{"compound": "InGa4Al3N8", "space_group": "P3m1", "system": "neutral N vacancy defect (VN) (site 8 of 8), 48-atom cell, from the pure elements", "method": "HSE06 hybrid DFT", "remark": "doubtful: it includes the strain energy of another functional's geometry", "formation energy E_f [eV]": 5.35}
{"compound": "MgSc4Ir2Cu", "space_group": "R-3m", "system": "neutral Sc vacancy (next to 1 Cu, 4 Ir, 3 Mg and 6 Sc), 32-atom cell, from the pure elements", "method": "r2SCAN meta-GGA", "formation energy E_f [eV]": 1.03}
{"compound": "Ge5Si2C", "space_group": "Pm", "system": "neutral F interstitial (F(i)), 32-atom cell, from the pure elements", "method": "r²SCAN+rVV10+SOC", "remark": "doubtful: it includes the strain energy of another functional's geometry", "formation energy E_f [eV]": -1.98}
{"compound": "BaCaZn2Ga2", "space_group": "P-3m1", "system": "neutral Zn vacancy defect (VZn), 24-atom cell, from the pure elements", "method": "r2SCAN meta-GGA", "remark": "doubtful", "formation energy E_f [eV]": 1.21}
{"compound": "InAlAsSb", "space_group": "P3m1", "system": "neutral In-on-Al antisite defect (InAl), 36-atom cell, from the pure elements", "method": "AM05", "remark": "doubtful: it includes the strain energy of another functional's geometry", "formation energy E_f [eV]": 0.18}
{"compound": "SrMg9Pd3", "space_group": "P-1", "system": "neutral Pd vacancy defect (VPd) (next to 10 Mg), 26-atom cell, from the pure elements", "method": "DFT (PBEsol)", "formation energy E_f [eV]": 2.27}
{"compound": "Sr2NiCuAs2", "space_group": "P-6m2", "system": "neutral Cu-on-As antisite (next to 3 Ni), 24-atom cell, from the pure elements", "method": "BEEF-vdW", "remark": "doubtful", "formation energy E_f [eV]": 2.60}
{"compound": "Rb2CaZn2S4", "space_group": "C2/m", "system": "neutral S vacancy defect (VS) (3-fold site), 36-atom cell, from the pure elements", "method": "r²SCAN+D3(BJ)", "formation energy E_f [eV]": 3.80}
{"compound": "TmBi2O4Cl", "space_group": "P4/mmm", "system": "neutral Bi vacancy, 32-atom cell, from the pure elements", "method": "BEEF-vdW", "remark": "doubtful: it includes the strain energy of another functional's geometry", "formation energy E_f [eV]": 5.81}
{"compound": "Ba2CuO2F", "space_group": "R-3m", "system": "neutral Ba vacancy defect (VBa), 42-atom cell, from the pure elements", "method": "DFT (PBEsol)", "formation energy E_f [eV]": 6.00}
{"compound": "ScBi3S6", "space_group": "P21/m", "system": "neutral Sc vacancy, 40-atom cell, from the pure elements", "method": "DFT (PBEsol)", "formation energy E_f [eV]": 6.97}
{"compound": "Hf4S5Te3", "space_group": "Pm", "system": "neutral native Hf interstitial (Hf(i)), 24-atom cell, from the pure elements", "method": "HSE06+D3(BJ)", "remark": "doubtful: it includes the strain energy of another functional's geometry", "formation energy E_f [eV]": -0.76}